Calculated properties

Compound & Symmetry & System & Method & Remark & Result \\
\hline
Cu₃Au₅In & No. 44 & - & PET-MAD-S 1.6 (machine-learned potential) & - & volume 16.2 Å³/atom \\
Ti6MoCu & I4/mmm & (100) surface, 4.3 Å film & hybrid DFT (HSE06) & - & density of states within about 0.2 eV of the Fermi level 0.794 states/eV per atom \\
P2WO8 & P-3m1 & sheet, 1 layer & DFT (r2SCAN) & - & electron affinity 8.08 eV \\
Pd₂AuCu₉ & No. 123 & Pt_Cu center (site 2 of 4), 1 in 36 & SevenNet-0 (machine-learned potential) & - & substitution energy -0.06 eV \\
NbWMo₂ (110) surface & No. 216 & 6.7 Å film & DFT (r2SCAN) & - & density of states within about 0.2 eV of the Fermi level 1.037 states/eV per atom \\
Co2Ni2IrAl5 & C2/m & - & OFR2 & doubtful: it includes the strain energy of another functional's geometry & formation energy -0.68 eV/atom \\
BaSF (100) surface & No. 12 & 11.7 Å film & DFT (LDA) & - & electron affinity 1.52 eV \\
PdNi2Zn3 & P4/mmm & (110) surface, 7.8 Å film & GAM & - & work function 4.29 eV \\
SrPd₂InSn & - & (100) thin film, about 9 Å thick (on the ordered crystal's own axes), with Ge for the outermost Sn & DFT (PBEsol) & - & density of states within about 0.2 eV of the Fermi level 0.596 states/eV per atom \\
Zn₆S₅Te & No. 146 & P_S center (site 3 of 3), 1 in 20 & hybrid DFT (HSE06) & - & substitution energy 2.74 eV \\
ZnTiSiO₅ & No. 9 & Bi_Si center, 1 in 4 & DFT (r2SCAN) & - & net spin moment of the cell 1 μB; largest spin moment on one atom 0.212 μB \\
Ti₃Co₂Cu (101̄0) surface & No. 164 & 14.5 Å film & BEEF-vdW & - & computed band gap 0.00 eV \\